Simulation summary

crystal	theory	result
interface between bismuth(0001) and Si-terminated 312 MAX-structured titanium silicon carbide (0001)	r²SCAN+rVV10	W_sep 0.88 J m⁻²; work of adhesion (capped at twice the metal surface energy) 0.62 J m⁻²; contact angle (CA) 0 degrees; interfacial distance 2.24 Å
Au(111) on LaAlO3(10−14) (rhombohedral perovskite structure)	r²SCAN+rVV10 with HSE06 band edges	Schottky barrier Φn 2.11 eV
molybdenum(110) grown on TiTc(110)	r²SCAN+rVV10	W_sep 6.57 J m⁻²; shortest nearest-neighbour distance across the interface 2.63 Å; contact potential difference Φ(film) − Φ(substrate) 0.11 eV
zinc telluride (001)/PdSn4 interface	r2SCAN	interfacial energy per unit area (γ_int) 0.55 J m⁻²